DFT results

[PBE] N1 Nb1 Ta1 (P3m1, trigonal), W_{Ta}, 1 in every 9 substituted: mean density of states in a window of roughly ±0.4 eV centred on EF = 0.431 states/eV per atom
[r²SCAN+D3(BJ)-ATM] C2 Hf1 Ta1 (R3̄m, rhombohedral), Cl_{C}, 1 in every 14 substituted: mean density of states in a window of roughly ±0.4 eV centred on EF = 0.226 states/eV per atom
[rSCAN] L12 Fe₃Pt (Pm3̄m, cubic), Co_{Fe}, 16.7% Co doping: mean density of states in a window of roughly ±0.4 eV centred on EF = 0.799 states/eV per atom, spin polarization near the Fermi level = -68.33 %, M_tot per cell = 17.43 μ_B, highest spin moment of any atom = 3.062 μ_B
[PBE] Co4 Ru1 Si10 (C2/m, monoclinic), Pd_{Co} (site 1 of 2), 1 in every 8 substituted: mean density of states in a window of roughly ±0.4 eV centred on EF = 0.393 states/eV per atom